DFT-r2SCAN predicts that the Ca5CuPb3 (10-12) surface (P6_3/mcm, #193) has a work function Φ of 3.24 eV.
DFT-r2SCAN gives the Y4IrTe (101) surface (Pnma, #62) a work function Φ of 3.08 eV.
DFT-r2SCAN predicts that the ScTiGe4 (110) surface (Amm2, #38) has a work function Φ of 4.18 eV.
DFT-r2SCAN gives the scandium monoxide (101) surface (Pmmn, #59) a work function Φ of 3.22 eV.